amorphous SiO2 with 4.1 OH per nm², reaction O-H* + MoOF4 → O-MoOF3* + HF, 1.45 nm² cell, gas at 10 Pa by transition-state theory on r²SCAN+rVV10 (remark: this method missed its lab check on sticking probabilities; one patch of a glass that a learned potential made; the slab has a lower form) => lg(r_net / s⁻¹) per site, competing pathways excluded, T = 150 °C 4.3, lg(r_net / s⁻¹) per site, competing pathways excluded, T = 250 °C 4.2, lg(r_net / s⁻¹) per site, competing pathways excluded, T = 350 °C 3.9, lg(r_net / s⁻¹) per site, competing pathways excluded, T = 450 °C 3.4
NH2/NH-terminated amorphous Si3N4 (4.3 NH2/nm², 4.3 NH/nm²), reaction C5HF6O2* + H2O → Hhfac + OH* at a full inhibitor layer of hexafluoroacetylacetone (enol) (bound by Hhfac + NH2* → C5HO2F6* + NH3; 1.7 per nm²), supercell area 1.16 nm², p_gas = 10 Pa by transition-state theory on rev-vdW-DF2//r²SCAN+rVV10 (remark: r2SCAN+rVV10 missed its lab check on layers' densities and losses; its edge-sharing tetrahedra may be unusually reactive; one patch of a glass that a learned potential made; the slab has a lower form) => lg(r_net / s⁻¹) per site, competing pathways excluded, T = 150 °C -10.1, lg(r_net / s⁻¹) per site, competing pathways excluded, T = 250 °C -8.2, lg(r_net / s⁻¹) per site, competing pathways excluded, T = 350 °C -6.9, lg(r_net / s⁻¹) per site, competing pathways excluded, T = 450 °C -5.9
clean (0001) facet of Ru, reaction RuCp2 → C10H9Ru* + H* (by C-H scission; RuCp2 = bis(cyclopentadienyl)ruthenium) at a full inhibitor layer of ethanol (bound by EtOH → C2H5O* + ½ H2; 5.7 per nm²), supercell area 1.57 nm², p_gas = 10 Pa by transition-state theory on rev-vdW-DF2//r²SCAN+rVV10 (remark: not checked against measurements; an unconfirmed saddle; assumes that the H is carried off; the inhibitors move aside, over an unknown barrier; with estimated vibrations) => lg(r_net / s⁻¹) per site, competing pathways excluded, T = 150 °C -9.6, lg(r_net / s⁻¹) per site, competing pathways excluded, T = 250 °C -7.8, lg(r_net / s⁻¹) per site, competing pathways excluded, T = 350 °C -6.6
amorphous Al2O3 with 7.2 OH per nm², reaction [C5H7O2]* + AlMe2(OiPr) → Me* + [C5H7O2]AlMe(OiPr)* (AlMe2(OiPr) = isopropoxodimethylaluminium) at a full inhibitor layer of acetylacetone (enol) (bound by Hacac + OH* → C5H7O2* + H2O; 3.6 per nm²), less one molecule per cell,, 1.11 nm² cell, gas at 10 Pa by transition-state theory on HSE06-D3(BJ)//r²SCAN+rVV10 (remark: not checked against measurements; a higher saddle may lie on the way; one patch of a glass that a learned potential made; the product can fall back, so it assumes a further step that takes 1 s; the slab has a lower form; with estimated vibrations) => lg(r_net / s⁻¹) per site, competing pathways excluded, T = 150 °C -7.7, lg(r_net / s⁻¹) per site, competing pathways excluded, T = 250 °C -9.4, lg(r_net / s⁻¹) per site, competing pathways excluded, T = 350 °C -10.5